compound	symmetry	system	functional	remark	surface energy γ [J m⁻²]
Ag2GeS3TeZn	No. 8	(021) facet	DFT (r2SCAN)	-	0.39
HfN4Zr3	No. 164	(01-11) facet	DFT (r2SCAN)	-	2.22
SnS2	Fd-3m	(210) surface	DFT (r2SCAN)	-	0.37
F3LiMg	No. 161	(10-14) facet	DFT (r2SCAN)	-	0.92
Al2CaO4	No. 227	(311) facet	r2SCAN+rVV10	may be polar	1.61
H3ISr2	No. 164	(0001) facet	r2SCAN+rVV10	-	0.54
BaGeO4Pb	No. 19	(100) facet	DFT (r2SCAN)	-	0.73
CoSn2	No. 140	(101) facet	DFT (r2SCAN)	-	0.72
CuAlTeSe	Cc	(010) surface	DFT (r2SCAN)	-	0.39
In2SnTe	No. 122	(111) facet	r2SCAN+rVV10	-	0.56
CuRbTe2	No. 129	(113) facet	r2SCAN+rVV10	-	0.39
Ga7Gd24O48Sb	No. 8	(111) facet	DFT (r2SCAN)	-	1.12
AuN5O14	No. 14	(111) facet	r2SCAN+rVV10	-	0.23
La2Sc3Ga4	P21/c	(11-1) surface	r2SCAN+rVV10	-	1.37
Cr2NbO8	No. 12	(001) facet	r2SCAN+rVV10	-	0.21
GeNa2Se3	No. 14	(100) facet	r2SCAN+rVV10	-	0.25